DFT results

compound; space group; case; method; on-site IFC along the stiffest principal axis (rest of the lattice fixed) [eV/Å²]; on-site force constant along the intermediate principal axis (all other atoms fixed) [eV/Å²]; on-site IFC (softest axis, other atoms fixed) [eV/Å²]
zircon-type hafnium silicate; -; Ti-F pair (Ti_{Hf}–F_{O}), charge 0, Cs symmetry, atom: the defect's F, with 1 Si and 1 Hf as neighbours; DFT (r2SCAN); 28.1; 6.27; 3.25
zinc-blende gallium arsenide; F-43m, No. 216; vacancy-C pair (V_{As}–C_{As}), charge 0, C1 symmetry, atom: the defect's C, with 4 Ga as neighbours; DFT (r2SCAN); 15.6; 13.2; 11.0